Calculated properties

| compound | symmetry | theory | mean high-frequency relative permittivity | polarization-averaged long-wavelength refractive index |
|---|---|---|---|---|
| monoclinic CsNaCdO2 | #12 | N12 | 3.927 | 1.982 |